Simulation summary

CsC2As (Cmcm) was studied in r2SCAN meta-GGA, where its formation energy equals -0.27 eV per atom.
Within a learned potential, on slabs that it relaxed and DFT didn't, NaInSiO3 (Cc) is found to have a mean surface energy of the equilibrium shape, from slabs that a learned potential relaxed and DFT didn't of 0.60 J/m², a share of the equilibrium shape on its main form of face, from slabs that a learned potential relaxed and DFT didn't of 33 %, a flatness of the equilibrium shape, from slabs that a learned potential relaxed and DFT didn't of 1.31, an elongation of the equilibrium shape, from slabs that a learned potential relaxed and DFT didn't of 1.45 and a sphericity of the equilibrium shape, from slabs that a learned potential relaxed and DFT didn't of 0.88.
Within r²SCAN+rVV10, HgCdSeS (R3m) is found to have a formation energy of -0.48 eV per atom.
Within r2SCAN meta-GGA, titanium oxide (Ti3O2) (R-3m) is found to have a magnetic moment of 0.00 μB per atom.
Within r2SCAN meta-GGA, cubic spinel zinc silicate is found to have a density of 5.48 g/cm³, an energy above competing phases of 100 meV/atom and a cohesive energy of 4.87 eV/atom. Experimentally, Zn2SiO4 (willemite, R-3) has a density of 4 g/cm³ (specific gravity of mineral).
Within r²SCAN+U, VAs2O5 (C2/c) is found to have a magnetic moment of 0.00 μB per atom.
Ac3Si6N11 (Pmmn) was studied in r2SCAN meta-GGA, where its volume equals 13.1 Å³ per atom.
Within r²SCAN+rVV10, the (100) facet of lutetium yttrium carbide (Lu2Y2C3) (I213) is found to have a semilocal ionisation energy of 3.18 eV and a semilocal electron affinity of 2.42 eV.
Y3WO7 (Cmcm) was studied in r²SCAN+U, where its volume equals 13.1 Å³ per atom.
copper molybdenum telluride (Cu2MoTe4) (I-42m) was studied in r2SCAN meta-GGA, where its calculated band gap equals 0.55 eV.
scandium sulfide (Sc6S7) (R-3) was studied in r²SCAN+rVV10, where its bulk modulus equals 74 GPa.
Cu5Al5GeO12 (Pm) was studied in r²SCAN+U+rVV10, where its formation energy equals -2.29 eV per atom.
Within r2SCAN meta-GGA, HgZn2Si3As6 (I212121) is found to have a magnetic moment of 0.00 μB per atom.
Within DFT (PBEsol), the (110) surface of MgPdIn (F-43m) is found to have a work function of 4.03 eV.
Within r²SCAN+rVV10, potassium yttrium rhodium telluride (K3YRh2Te6) (C2/m) is found to have a density of 5.41 g/cm³, an energy above competing phases of 100 meV/atom and a cohesive energy of 3.75 eV/atom.
lutetium aluminum oxide (Lu17Al15O48) (R-3) was studied in r2SCAN meta-GGA, where its shear modulus equals 90 GPa and its Young's modulus equals 230 GPa.